At the RPBE//rev-vdW-DF2 level, the reaction MoHCp(CO)3(g) + 1/4 CH3CH2OH(g) → Mo(s) + 13/8 CH2CHCCH(g) + 1/4 CH3CHO(g) + 3/2 CO2(g) (remark: this method missed its lab check, putting depositions too far uphill) shows an electronic reaction energy of 2.61 eV, a reaction free energy with each gas at 1 bar (200 °C) of 0.89 eV, a reaction free energy with each gas at 1 bar (300 °C) of 0.55 eV and a reaction free energy with each gas at 1 bar (400 °C) of 0.20 eV.